Relaxed structures from a DFT study of these cases:
- a layer of atomic O on the Si-terminated ZrSi2(021) surface; axes c < a < b, 9.8 O atoms/nm²
- subsurface interstitial O under the Si-terminated ZrSi2(021) surface; axes c < a < b
- inward diffusion of O at the Si-terminated ZrSi2(021) surface; axes c < a < b
- outward diffusion of O at the Si-terminated ZrSi2(021) surface; axes c < a < b
- the transition state for diffusion of O into the Si-terminated ZrSi2(021) surface; axes c < a < b

They can include metastable forms, forms that only their symmetry keeps from distorting, and reference structures, such as a clean host or a free molecule. Many lattices were held, and may come from another functional. Learned potentials proposed many of the starting structures, and made any amorphous part.

A slab (6 O, 32 Si and 16 Zr atoms), relaxed in rev-vdW-DF2 with the first 16 atoms held:
54
Lattice="8.4584 0 0 -1.6152 7.2137 0 0 0 25.7" pbc="T T F"
Si 7.926 1.775 5.5
Si 7.119 5.381 5.5
Si 4.59 1.028 5.852
Si 3.782 4.634 5.852
Zr 1.922 0.43 6.544
Zr 1.115 4.037 6.544
Zr 6.049 3.248 6.8
Zr 5.241 6.855 6.8
Si 3.381 2.651 7.493
Si 2.574 6.258 7.493
Si 0.045 1.904 7.844
Si -0.763 5.511 7.844
Si 6.331 1.417 8.789
Si 5.524 5.024 8.789
Si 2.995 0.67 9.141
Si 2.187 4.277 9.141
Zr 0.33 0.065 9.819
Zr -0.494 3.677 9.831
Zr 4.463 2.868 10.157
Zr 3.647 6.503 10.164
Si 1.781 2.357 10.757
Si 0.994 5.848 10.765
Si 6.918 1.541 11.152
Si 6.098 5.144 11.153
Si 3.96 4.647 12.124
Si 4.853 1.074 12.191
Si 1.046 0.599 12.31
Si 0.566 4.026 12.453
O 2.494 0.479 13.106
Zr 6.402 3.329 13.176
Zr 5.582 6.897 13.198
Zr 2.865 2.584 13.451
Zr 2.146 6.049 13.477
Si 0.16 1.933 14.277
Si -0.597 5.478 14.254
Si 4.491 4.742 14.483
Si 5.439 1.2 14.592
Si 2.316 4.255 15.507
Si 3.382 0.695 15.562
Si 7.508 3.608 15.697
Si 6.702 7.16 15.692
Zr 4.669 3.011 16.542
Zr 4.074 6.441 16.604
Zr 1.335 1.945 16.902
Zr 0.525 5.872 16.925
O 5.277 5.006 17.64
Si 2.552 4.251 17.831
Si 3.854 0.794 17.948
Si 6.725 4.275 17.851
Si 6.945 1.271 18.045
O 2.23 0.38 18.212
O -0.008 1.723 18.427
O 6.139 2.766 18.373
O -0.596 5.139 18.551

A slab (6 O, 32 Si and 16 Zr atoms), relaxed in rev-vdW-DF2 with the first 16 atoms held:
54
Lattice="8.4584 0 0 -1.6152 7.2137 0 0 0 25.7" pbc="T T F"
Si 7.926 1.775 5.5
Si 7.119 5.381 5.5
Si 4.59 1.028 5.852
Si 3.782 4.634 5.852
Zr 1.922 0.43 6.544
Zr 1.115 4.037 6.544
Zr 6.049 3.248 6.8
Zr 5.241 6.855 6.8
Si 3.381 2.651 7.493
Si 2.574 6.258 7.493
Si 0.045 1.904 7.844
Si -0.763 5.511 7.844
Si 6.331 1.417 8.789
Si 5.524 5.024 8.789
Si 2.995 0.67 9.141
Si 2.187 4.277 9.141
Zr 0.321 0.072 9.847
Zr -0.484 3.679 9.847
Zr 4.458 2.887 10.138
Zr 3.65 6.502 10.141
Si 1.793 2.295 10.793
Si 0.986 5.911 10.798
Si 6.89 1.547 11.147
Si 6.083 5.137 11.138
Si 4.748 1.063 12.133
Si 3.905 4.662 12.087
Si 1.406 0.341 12.43
Si 0.582 3.965 12.437
Zr 6.38 3.337 13.14
Zr 5.584 6.914 13.134
Zr 2.868 2.532 13.42
Zr 2.066 6.145 13.433
Si -0.59 5.535 14.044
Si 0.243 1.977 14.121
Si 4.416 4.786 14.402
Si 5.346 1.188 14.522
Si 3.249 0.696 15.418
Si 2.251 4.275 15.511
Si -0.811 3.719 15.615
Si 7.855 0.345 15.657
Zr 4.703 3.043 16.417
O -0.915 7.03 16.548
Zr 3.996 6.454 16.578
Zr 1.262 1.968 16.906
Zr 0.66 5.915 17.241
O 5.433 5.082 17.387
Si 3.881 0.909 17.793
Si 2.692 4.148 17.834
Si 6.806 4.279 17.756
Si 6.892 1.24 18.109
O 6.124 2.797 18.22
O 2.399 0.48 18.428
O -0.047 1.756 18.432
O -0.559 5.023 18.657
